Computed values

| Crystal | Space group | Case | Functional | Remark | Surface energy γ [J m⁻²] | experimental value |
|---|---|---|---|---|---|---|
| ordered Cd0.5Zn0.5Se0.5Te0.5 | P3m1 | (11-20) face, film thickness 6.5 Å | PET-OMat-S (machine-learned potential) | - | 0.2 | - |
| iridium | - | (001) face, film thickness 9.6 Å | GGA-PBEsol | - | 3.3 | - |
| SbAs | R3m | (11-20) surface, 14.2 Å film | DFT-LDA | doubtful: it includes the strain energy of another functional's geometry | 0.8 | - |
| rock-salt lithium iodide | - | (001) face, film thickness 8.9 Å | LAK | doubtful: it includes the strain energy of another functional's geometry | 0.1 | - |
| PtSn4 | Ccce | (001) surface, 6.4 Å film | PET-MAD-S 1.6 (machine-learned potential) | - | 0.6 | - |
| M-yttrium tantalate | - | (010) face, film thickness 5.5 Å | GGA-PBEsol | doubtful: it includes the strain energy of another functional's geometry | 1.6 | - |
| PtAg3 | Pm-3m | (111) face, film thickness 9.3 Å | GGA-PBE | doubtful: it includes the strain energy of another functional's geometry | 0.9 | - |
| InAl2PAs2 | Imm2 | (100) surface, 6.1 Å film | rSCAN | doubtful: it includes the strain energy of another functional's geometry | 0.8 | - |
| NiAgAl2 | C2/m | (010) face, film thickness 5.7 Å | EAM (force field) | - | 1.3 | - |
| SnSe2 | I-42d | (110) surface, 22.3 Å film | GGA-PBE | - | 0.4 | - |
| orthorhombic nickel monosilicide | Pnma | (100) face, film thickness 10.2 Å | r2SCAN+rVV10 | doubtful: it includes the strain energy of another functional's geometry | 2.6 | - |
| B20 osmium monosilicide | - | (001) face, film thickness 7.2 Å | GGA-PBE | - | 2.5 | - |
| gold | - | (111) face, film thickness 21.6 Å | GGA-PBE | - | 0.7 | Au (Fm-3m): mean surface energy 1.41 J/m² (near melting point) |
| zinc silicon nitride | R3m | (11-20) face, film thickness 7.6 Å | GGA-PBE | - | 1.0 | - |
| γ-iron | - | (001) face, film thickness 5.2 Å | MACE-MPA-0 (machine-learned potential) | not the ground state | 2.3 | Fe (γ, Fm-3m): mean surface energy 2.15 J/m² (high temperature, printed temperature unit doubtful) |
| ordered SnS0.5Se0.5 | R-3m | (11-20) face, film thickness 8.3 Å | GGA-PBEsol | - | 0.3 | - |
| half-Heusler HfNiSi | - | (110) face, film thickness 8.1 Å | PET-OMat-S (machine-learned potential) | - | 2.2 | - |
| In2BSb3 | Imm2 | (100) surface, 4.2 Å film | r²SCAN | doubtful: it includes the strain energy of another functional's geometry | 0.4 | - |
| ordered Zr0.5Ti0.5GeSi | C2 | (100) face, film thickness 6.6 Å | GGA-PBE | doubtful: it includes the strain energy of another functional's geometry | 1.5 | - |
| Ba2CaMoO6 | Fm-3m | (110) surface, 6.0 Å film | vdW-DF | doubtful: it includes the strain energy of another functional's geometry | 1.1 | - |
| Fe2PtNi | Pmmm | (110) surface, 8.5 Å film | MACE-MPA-0 (machine-learned potential) | - | 1.8 | - |
| ordered Cd0.5Zn0.5S | R3m | (11-20) face, film thickness 5.9 Å | PET-MAD-S 1.6+D3(BJ) (machine-learned potential) | - | 0.6 | - |
| cubic strontium fluoride | Fm-3m | (110) face, film thickness 8.2 Å | SevenNet-0 (machine-learned potential) | - | 0.6 | SrF2 (fluorite, Fm-3m): surface energy 0.42 J/m² (controlled cleavage) |
| Al5PAs3Sb | R3m | (11-20) surface, 6.1 Å film | PET-OMat-S (machine-learned potential) | - | 0.7 | - |